DFT results

crystal	symmetry	system	theory	result
Ca2TiNiO6 (calcium titanium nickel oxide)	P4/mmm	-	PET-OMat-S (machine-learned potential)	bulk modulus 138 GPa
IrCoNi2Si4	Pm	+1.5% biaxial strain in the (001) plane	DFT-PBEsol	maximum first-shell bond length around silicon 2.723 Å; lattice strain perpendicular to the (001) planes -1.385 %